Relaxed structures from a DFT study of one NH3 molecule in amorphous TiSi2O6

They can include metastable forms, forms that only their symmetry keeps from distorting, and reference structures, such as a clean host or a free molecule. Many lattices were held, and may come from another functional. Learned potentials proposed many of the starting structures, and made any amorphous part.

A cell of the film with one added NH3 (3 H, 1 N, 72 O, 24 Si and 12 Ti atoms), relaxed in r2SCAN+rVV10:
112
Lattice="11.7657 0.1765 -0.2044 0.1759 11.9293 0.0032 -0.2019 0.0015 11.8138" pbc="T T T"
H 5.143 5.203 0.018
O 11.739 0.482 0.48
O 7.061 2.074 0.512
O 8.903 7.647 0.522
Si 7.446 8.448 0.463
O 10.145 10.527 0.519
O 3.43 2.278 0.763
O 9.727 2.611 0.903
O 7.449 9.967 1.02
Si 4.666 7.861 1.056
O 6.277 7.662 1.243
Ti 11.517 2.114 1.281
Si 8.342 2.095 1.51
Ti 2.696 10.304 1.577
O 4.166 9.262 1.674
Ti 8.893 10.713 1.766
O 8.415 0.49 1.945
O 2.586 4.558 1.908
O 3.981 6.681 1.904
Si 2.783 2.938 2.092
O 1.27 9.353 2.172
O 1.331 2.345 2.384
O 3.282 11.714 2.549
O 7.966 2.947 2.837
Si 2.847 5.909 2.753
O 1.531 6.836 2.931
O 10.938 8.206 2.906
O 10.869 1.522 3.029
O 3.923 2.708 3.222
Si 0.787 8.238 3.232
O 8.838 9.735 3.48
O 6.088 11.014 3.714
O 8.679 7.135 3.842
Si 9.729 8.359 3.961
Ti 4.286 11.357 4.006
O 3.353 5.551 4.235
Si 7.741 2.426 4.352
Si 10.403 1.092 4.487
O 6.205 1.969 4.47
Si 4.625 2.292 4.616
O 3.636 9.829 4.632
O 8.76 1.196 4.652
O 1.027 8.826 4.739
Ti 7.304 10.166 4.662
O 10.909 11.416 4.742
O 5.905 5.695 4.797
Ti 7.298 6.84 5.019
O 3.973 0.882 5.097
O 6.701 8.554 5.154
Si 4.462 5.16 5.34
O 8.059 3.614 5.411
O 10.255 8.734 5.449
O 4.473 3.559 5.609
Ti 11.691 10.076 5.616
O 11.032 1.927 5.743
O 7.606 10.985 6.215
Ti 2.827 9.499 6.255
O 8.239 6.282 6.43
O 1.453 10.659 6.446
O 4.082 5.859 6.733
Ti 8.593 4.549 6.842
O 2.421 7.872 6.97
O 10.37 4.221 7.155
O 4.115 10.151 7.311
O 1.503 5.409 7.36
Ti 10.933 2.16 7.551
Si 2.791 6.405 7.554
O 10.806 6.805 7.731
O 8.502 8.978 7.659
O 11.373 9.822 7.703
Si 7.784 10.434 7.741
O 11.468 0.504 8.085
Ti 10.151 8.408 8.103
Ti -0.03 5.081 8.244
O 9.278 2.042 8.302
O 7.503 4.398 8.256
O 6.402 10.346 8.502
O 8.721 11.472 8.538
Si 4.912 9.785 8.682
O 0.314 2.98 8.87
O 4.815 8.226 8.916
Si 0.266 10.823 8.892
O 3.146 6.4 9.125
O 1.854 10.658 9.089
Si 8.6 0.961 9.312
O 5.899 6.144 9.499
Si 7.155 5.18 9.627
O 7.151 1.526 9.738
Si 4.496 6.923 9.918
O 9.909 8.232 9.892
O 4.324 10.643 9.929
O 0.316 5.101 10.042
O 8.466 6.043 10.087
O 11.386 10.767 10.152
O 2.678 0.855 10.346
Si 2.853 11.177 10.255
O 2.382 3.413 10.382
Si 0.748 3.548 10.384
H 4.242 4.52 10.515
O 4.836 2.373 10.556
O 7.254 8.399 10.63
O 9.453 0.685 10.659
O 6.859 4.03 10.72
Si 8.684 7.532 10.672
Si 6.427 2.476 10.829
Si 3.282 2.201 10.978
N 4.218 5.334 11.122
O 4.186 7.823 11.288
Si 10.695 11.597 11.346
H 3.312 5.321 11.591
O 0.119 2.901 11.689
O 2.309 10.613 11.658

A cell of the film with one added NH3 (3 H, 1 N, 72 O, 24 Si and 12 Ti atoms), relaxed in r2SCAN+rVV10:
112
Lattice="11.7657 0.1765 -0.2044 0.1759 11.9293 0.0032 -0.2019 0.0015 11.8138" pbc="T T T"
O 9.141 7.388 0.299
O 11.744 0.499 0.423
Si 7.671 8.162 0.429
O 7.084 2.077 0.518
O 10.248 10.461 0.594
O 3.505 2.272 0.691
O 9.771 2.49 0.894
Si 4.895 7.284 1.052
O 6.523 7.279 1.133
O 4.351 8.802 1.068
O 7.673 9.607 1.151
Ti 2.862 9.835 1.18
Ti 11.591 2.088 1.292
Si 8.379 1.992 1.494
Ti 8.988 10.594 1.847
O 8.403 0.365 1.884
O 2.698 4.481 1.999
Si 2.894 2.854 2.068
O 1.429 9.235 2.166
O 4.305 6.512 2.327
O 1.457 2.219 2.359
O 3.522 11.091 2.393
O 8.064 2.801 2.864
Si 3.009 5.753 2.933
O 1.734 6.756 3.017
O 11.118 8.144 3.005
O 10.96 1.516 3.067
O 4.059 2.543 3.158
Si 0.978 8.164 3.269
O 9.024 9.679 3.624
O 6.252 10.731 3.585
O 8.873 7.065 3.936
Ti 4.427 11.021 3.89
Si 9.915 8.293 4.072
O 6.319 1.691 4.417
Si 7.832 2.221 4.353
O 3.375 5.288 4.428
Si 10.541 1.055 4.53
Si 4.735 2.029 4.53
O 8.889 1.022 4.667
O 3.94 9.501 4.705
Ti 7.373 9.994 4.701
O 1.244 8.779 4.762
O 11.169 11.409 4.797
O 4.054 0.605 4.91
O 5.988 5.486 4.853
Ti 7.395 6.658 4.989
O 6.792 8.351 5.154
O 8.105 3.41 5.43
Si 4.584 4.866 5.416
O 4.622 3.254 5.588
O 10.489 8.669 5.556
O 11.084 1.919 5.811
Ti 0.184 9.888 5.854
Ti 3.011 9.208 6.235
O 7.342 10.921 6.234
O 8.29 6.122 6.435
O 1.74 10.502 6.496
O 2.56 7.54 6.826
Ti 8.58 4.373 6.858
O 4.223 5.483 6.862
O 10.369 4.163 7.226
O 1.592 5.154 7.425
Si 2.893 6.122 7.53
O 8.586 9.005 7.471
O 4.228 9.675 7.469
Ti 10.978 2.15 7.628
O 10.968 6.778 7.568
O 11.529 9.809 7.711
Si 7.752 10.375 7.717
Ti 10.254 8.387 7.827
O 11.481 0.474 8.133
O 7.367 4.243 8.172
Ti -0.014 5.034 8.247
O 9.31 2.027 8.363
O 8.65 11.494 8.441
O 6.502 10.063 8.641
Si 4.961 9.754 8.901
Si 0.331 10.815 8.947
O 0.343 2.967 8.976
O 3.237 6.339 9.1
O 1.924 10.763 9.146
Si 8.573 0.922 9.31
O 5.857 6.018 9.434
Si 7.175 5.104 9.527
O 9.985 8.194 9.638
O 8.504 6.029 9.731
O 4.708 8.389 9.716
O 7.149 1.527 9.759
O 4.419 10.967 9.814
Si 4.542 6.801 9.924
O 2.74 1.155 10.127
O 0.239 5.155 10.055
O 11.437 10.696 10.193
Si 2.944 11.481 10.195
Si 8.811 7.449 10.449
O 4.911 2.616 10.52
Si 0.773 3.642 10.459
O 2.41 3.676 10.469
H 2.169 8.376 10.546
O 9.4 0.533 10.648
O 7.382 8.297 10.6
O 7.077 4.053 10.735
Si 6.488 2.546 10.841
Si 3.356 2.438 10.912
H 0.753 8.69 11.304
Si 10.704 11.546 11.365
O 4.257 6.533 11.496
N 1.71 8.364 11.459
H 1.64 7.378 11.719
O 2.489 11.011 11.657
O 0.166 2.984 11.771
